First-principles data

| Compound | Functional | Remark | Result |
|---|---|---|---|
| R-3m PdCoO2(01-12) on F-43m GaSb(110) | r²SCAN+rVV10 | - | closest atomic contact across the interface 1.96 Å; interfacial dipole 0.647 eV |
| ZrTe3(001) (P21/m) deposited on TlBr(100) (Pm-3m) | r²SCAN+rVV10 | this method failed a lab check: work of separation | work of separation (WoS) 0.255 J/m² |